Calculated properties

Q: What does RPBE//r2SCAN+rVV10 give for a rearranged form of bare C54-TiSi2(001), after adsorbing 3.8 H per nm² (1.57 nm² supercell)?
A: The vacuum level relative to the Fermi level is 4.11 eV and the Φ(modified) − Φ(unmodified) is -0.19 eV.

Task: estimate the TASK on r2SCAN geometries result for 4H-SiC (P63mc) with P on 1.56% of the C sites (7.6×10²⁰ cm⁻³) (periodic array of neutral dopants, site beside 4 Si (hexagonal), at the undoped r2SCAN lattice, site symmetry 3m, no spin-orbit coupling) (remark: the same calculation in HSE06 missed its lab check; another form is close in energy, and other methods may prefer it).
Answer: optical effective mass along the c axis (undoped host, rigid bands, same electron concentration) 0.497 m0 and m_opt,⊥c (undoped host, RBA, matched electron concentration) 0.373 m0

Q: What does harmonic transition-state theory on optB88-vdW//rev-vdW-DF2 give for decomposition of adsorbed Al(CH3)2I to adsorbed Al(CH3)I and adsorbed CH3 on the Mo(111) surface (remark: the same calculation in rev-vdW-DF2 missed its lab check on barriers)?
A: The log10 of the rate constant of the forward reaction in s⁻¹ at 200 °C is 7.2, the log10 of the rate constant of the forward reaction in s⁻¹ at 300 °C is 8.1, the log10 of the rate constant of the forward reaction in s⁻¹ at 400 °C is 8.8, the lg(k_rev/s⁻¹) at 300 °C, site-normalised, unit coverages is 8.4 and the log10 of the reactive sticking coefficient at 300 °C is 0.0.

Task: estimate the rev-vdW-DF2//r2SCAN+rVV10 result for WF6 adsorbed on a full inhibitor layer of butanethiol (bound by BuSH → C4H9S* + ½ H2; 5.6 per nm²) on clean TiN(100) surface (surface cell area 1.78 nm²) (remark: not checked against measurements; its electronic state is in doubt; the reference layer relaxed to a lower form).
Answer: adsorption energy for molecular (undissociated) adsorption, negative if favorable -0.41 eV

Q: What does hybrid DFT (HSE06) give for near-interface oxygen vacancy in a-HfO2/a-InGaZn4O7 (mixed Ga/In/Zn coordination (1/1/2), 2.0 Å inside a-InGaZn4O7 from interface 2) (remark: one site in one model; shallow levels aren't counted; the defect moves or rebonds away from this site; includes a wider rearrangement of the stack; a lower structure may be missing)?
A: The q for E_VBM ≤ E_F ≤ E_CBM in a-InGaZn4O7 is 2 e.

Q: What does PBE0-D3(BJ)//ωB97X-D3(BJ) give for dissociative electron capture by gaseous GeBr2I2 to give GeBrI2⁻ and atomic bromine (remark: not checked against measurements)?
A: The minimum energy thermochemically required for the reaction at 0 K is -0.76 eV.

Q: What does scalar-relativistic ωB97M-V give for a pair of neutral Cr and Cs atoms in vacuum (lowest-energy electronic solution found, head-on encounter, energy as E_CM) (remark: not checked against measurements)?
A: The turning-point distance for a collision energy of 1 eV is 2.288 Å, the turning-point distance for a collision energy of 3 eV is 2.044 Å, the turning-point distance for a collision energy of 10 eV is 1.731 Å, the turning-point distance for a collision energy of 30 eV is 1.438 Å, the turning-point distance for a collision energy of 100 eV is 1.129 Å and the turning-point distance for a collision energy of 300 eV is 0.872 Å.

Q: What does transition-state theory on r2SCAN-D4//PBE0-D3(BJ) with Lindemann falloff give for the gas-phase reaction Hf(CH3)2Cp2 → Hf(cyclo[CCHCHCHCH])(CH3)Cp + CH4 (remark: the same calculation in ωB97M-V missed its lab check on main-group rates)?
A: The common logarithm of the gas-phase rate coefficient in s⁻¹ at 300 °C, N2 pressure 100 Pa is -8.0.

Q: What does HISS + transition-state theory with r2SCAN prefactors give for H at an interstitial site in amorphous In-Ga-Zn oxide (In:Ga:Zn = 2:3:1 at. ratio) (174-atom model no. 7) (remark: a learned potential made the glass; the activation energy is too high, to judge by measurements)?
A: The effective activation energy of defect diffusion, charge state +1, 100 to 400 °C is 1.43 eV and the common logarithm of the pre-exponential diffusion constant D₀ in cm² s⁻¹, charge state +1, 100 to 400 °C is -1.7.

Q: What does DFT (r2SCAN) give for a Ga atom (bonded to 4 O; 3.62 Å from the defect) at an O vacancy holding one H (charge +1; as H on metal; the missing O was bonded to 2 In, 1 Ga and 1 Zn; nearest metals Ga at 2.0 Å, In at 2.3 Å, In at 2.5 Å, Zn at 2.5 Å and In at 3.4 Å) in a-InGaZnO (In:Ga:Zn = 5:1:3) (remark: such values missed their lab check; a learned potential made the glass)?
A: The ⁷¹Ga C_Q is 13.0 MHz and the asymmetry parameter η of the electric field gradient tensor is 0.74.

Q: What does rev-vdW-DF2 give for cleavage of hydrogen from surface-bound SiHBr2, with SiBr2 and H both staying adsorbed, on NbSi2(10-12) terminated by silicon (remark: this method missed its lab check)?
A: The transition-state energy relative to the adsorbed reactant is 0.25 eV.

Q: What does r2SCAN+rVV10 give for Hf0.5Zr0.5O2:Y,Ge (P21/c monoclinic), Y on 6.25% and Ge on 3.12% of cation sites, compensating vacancies on 1.56% of O sites (stress-free, Zr15Hf14Y2GeO63 SQS supercell, one configuration) (remark: not checked against measurements)?
A: The shortest lattice parameter of the pseudocubic cell is 5.144 Å, the b_pc (a_pc ≤ b_pc ≤ c_pc) is 5.210 Å and the maximum pseudocubic lattice parameter is 5.298 Å.